DFT results

DFT (r2SCAN) gives a Ga atom (bonded to 4 O at 1.81 to 1.88 Å) in amorphous InGaZnO4 (defect-free, quenched sample 4) (remark: such values missed their lab check; a learned potential made the glass; the sign means little, as η is near 1) a quadrupole coupling C_Q of ⁷¹Ga of 15.7 MHz and a field-gradient asymmetry η of 0.94.